Simulation summary

DFT (r2SCAN) predicts that CaIn3Zn (I4mm) has a nearest neighbours (Zn–In) of 2.57 Å and a nearest neighbours (Ca–Zn) of 3.43 Å.
DFT (r2SCAN) gives Al7Ba2Mg (P-4m2) a nearest neighbours (Al–Al) of 2.70 Å, a nearest neighbours (Mg–Al) of 2.79 Å and a nearest neighbours (Ba–Al) of 3.50 Å.
DFT (r2SCAN) predicts that Sr2Au4Ga3Sn (P-4m2) has a nearest neighbours (Au–Ga) of 2.55 Å, a nearest neighbours (Au–Sn) of 2.75 Å and a nearest neighbours (Sr–Au) of 3.44 Å.
DFT (r2SCAN) gives CrMnPt14 (P4/mmm) a nearest neighbours (Cr–Pt) of 2.74 Å, a nearest neighbours (Mn–Pt) of 2.74 Å and a nearest neighbours (Pt–Pt) of 2.74 Å.
DFT (r2SCAN) gives MgNi6In5 (Immm) a nearest neighbours (Ni–In) of 2.64 Å and a nearest neighbours (Mg–Ni) of 2.72 Å.
r2SCAN+U predicts that FeH2O10P3 (P21/c) has a nearest neighbours (H–O) of 0.98 Å, a nearest neighbours (P–O) of 1.50 Å and a nearest neighbours (Fe–O) of 1.94 Å.
r2SCAN+U+rVV10 predicts that Cl3CrHg (R-3) has a nearest neighbours (Cr–Cl) of 2.35 Å and a nearest neighbours (Hg–Hg) of 3.43 Å.
r2SCAN+rVV10 gives C16H16FN3O4 (P-1) a nearest neighbours (C–C) of 1.38 Å.
r2SCAN+rVV10 predicts that C14H12N2O5S (P21) has a nearest neighbours (H–N) of 1.02 Å, a nearest neighbours (C–H) of 1.08 Å, a nearest neighbours (C–O) of 1.22 Å, a nearest neighbours (O–N) of 1.22 Å, a nearest neighbours (C–C) of 1.38 Å and a nearest neighbours (O–S) of 1.43 Å.
DFT (r2SCAN) predicts that HgO2Pu2 (I4/mmm) has a nearest neighbours (Pu–O) of 2.32 Å and a nearest neighbours (Hg–Pu) of 3.43 Å.
r2SCAN+U predicts that Sr3CaV4O12 (P2/m) has a nearest neighbours (V–O) of 1.83 Å, a nearest neighbours (Ca–O) of 2.56 Å and a nearest neighbours (Sr–O) of 2.60 Å.
r2SCAN+rVV10 gives As5BrCa8 (I-4) a nearest neighbours (Ca–As) of 2.89 Å and a nearest neighbours (Ca–Br) of 3.07 Å.
DFT (r2SCAN) gives BIr2Mg2Sr (P4/mmm) a nearest neighbours (Ir–B) of 2.11 Å, a nearest neighbours (Mg–Ir) of 2.63 Å and a nearest neighbours (Sr–B) of 3.14 Å.
DFT (r2SCAN) predicts that SrMg2Pt2 (I4/mmm) has a nearest neighbours (Pt–Pt) of 2.65 Å, a nearest neighbours (Mg–Pt) of 2.69 Å and a nearest neighbours (Sr–Pt) of 3.30 Å.
DFT (r2SCAN) predicts that CoMgNRh2 (P4/mmm) has a nearest neighbours (Co–N) of 1.86 Å, a nearest neighbours (Rh–N) of 2.04 Å and a nearest neighbours (Mg–Rh) of 2.76 Å.
DFT (r2SCAN) predicts that GaGeMn2Rh4 (R-3m) has a nearest neighbours (Rh–Ge) of 2.58 Å, a nearest neighbours (Mn–Rh) of 2.59 Å and a nearest neighbours (Rh–Ga) of 2.62 Å.
DFT (r2SCAN) gives Cl3K2N3O5Ru (P21/m) a nearest neighbours (N–O) of 1.14 Å, a nearest neighbours (Ru–N) of 1.73 Å, a nearest neighbours (Ru–Cl) of 2.33 Å and a nearest neighbours (K–O) of 2.78 Å.
r2SCAN+rVV10 predicts that PuSe4Tl (P4/nbm) has a nearest neighbours (Se–Se) of 2.40 Å, a nearest neighbours (Pu–Se) of 3.00 Å and a nearest neighbours (Tl–Se) of 3.41 Å.
DFT (r2SCAN) predicts that La2IrPtIn4 (Amm2) has a nearest neighbours (Pt–In) of 2.80 Å, a nearest neighbours (Ir–In) of 2.81 Å, a nearest neighbours (La–Ir) of 2.93 Å and a nearest neighbours (La–Pt) of 3.01 Å.
DFT (r2SCAN) predicts that CaCu4Pt (P-6m2) has a nearest neighbours (Cu–Cu) of 2.48 Å, a nearest neighbours (Pt–Cu) of 2.55 Å and a nearest neighbours (Ca–Pt) of 2.93 Å.
DFT (r2SCAN) gives CoNiTaZn (F-43m) a nearest neighbours (Co–Zn) of 2.56 Å and a nearest neighbours (Ta–Ni) of 2.56 Å.
r2SCAN+U gives Cu2O24P6TeV3 (P1) a nearest neighbours (P–O) of 1.50 Å, a nearest neighbours (V–O) of 1.83 Å, a nearest neighbours (Cu–O) of 1.93 Å and a nearest neighbours (O–Te) of 1.98 Å.
DFT (r2SCAN) predicts that Pt2SnY2 (Cmmm) has a nearest neighbours (Pt–Sn) of 2.73 Å and a nearest neighbours (Y–Pt) of 2.91 Å.
DFT (r2SCAN) predicts that Ce2NpO6 (P-3m1) has a nearest neighbours (Np–O) of 2.34 Å and a nearest neighbours (Ce–O) of 2.35 Å.
DFT (r2SCAN) predicts that Al9Mg2Rh3 (C2/c) has a nearest neighbours (Rh–Al) of 2.50 Å and a nearest neighbours (Mg–Al) of 2.96 Å.
DFT (r2SCAN) gives CaNi2P4 (I4/mmm) a nearest neighbours (Ni–P) of 2.19 Å and a nearest neighbours (Ca–P) of 3.03 Å.
r2SCAN+rVV10 gives ClH3O4S (Pnma) a nearest neighbours (H–O) of 1.00 Å, a nearest neighbours (S–O) of 1.44 Å and a nearest neighbours (S–Cl) of 2.07 Å.
r2SCAN+U+rVV10 predicts that Ag3Br6I2Mo (C2/m) has a nearest neighbours (Mo–Br) of 2.59 Å and a nearest neighbours (Ag–I) of 2.78 Å.
r2SCAN+rVV10 predicts that clinometaborite (BHO2) has a nearest neighbours (H–O) of 0.99 Å and a nearest neighbours (B–O) of 1.35 Å.
DFT (r2SCAN) predicts that Hf3Ir2Au3 (P-62m) has a nearest neighbours (Hf–Ir) of 2.72 Å and a nearest neighbours (Au–Au) of 2.88 Å.
r2SCAN+rVV10 predicts that KBa2O (Cmme) has a nearest neighbours (Ba–O) of 2.49 Å and a nearest neighbours (K–K) of 4.54 Å.
DFT (r2SCAN) gives Er2Ni2Pb (Cmmm) a nearest neighbours (Ni–Ni) of 2.41 Å, a nearest neighbours (Er–Ni) of 2.81 Å and a nearest neighbours (Ni–Pb) of 2.82 Å.